First-principles data

- tetragonal AgCa2GaSe4 (space group I-42m): HSE06 ΔEf -1.2 eV per atom
- orthorhombic ordered Hg0.2Zn0.8Se0.8Te0.2 (space group Imm2): Stillinger-Weber (force field) compression modulus 65 GPa
- B2 IrAl (space group Pm-3m), +1.5% biaxial strain in the (110) plane: HSE06 (remark: without LO-TO splitting) highest optical phonon frequency at Γ 299 cm-1
- perovskite Ti3AlC, uniaxial [110] strain of +1.5%: HSEsol volume per atom 14 A^3/atom
- Mg6CuGa (space group I4/mmm): SevenNet-0 (machine-learned potential) ΔEf 0.0 eV per atom
- orthorhombic Ca2TiO4 (space group Pbam): vdW-DF3-opt1 hole effective mass mh* harmonically averaged over directions 1.225 m0
- rhombohedral KBiTe2 (space group R3m): PBEsol computed minimum direct energy gap 1.305 eV
- monoclinic ordered Sc0.5Ga0.5N (space group Cm): HSE06 computed minimum direct energy gap 3.007 eV